Simulation summary

| Compound | Space group | Functional | Remark | Result |
|---|---|---|---|---|
| V₂Zn₄O₉ | P3̄c1, trigonal | r2SCAN meta-GGA | without LO-TO splitting | highest optical phonon frequency at Γ 796 cm⁻¹ |
| TaGe2 | P6222 | r2SCAN meta-GGA | - | energy below which phonons contribute half of the electrical resistivity at 77 K 14 meV |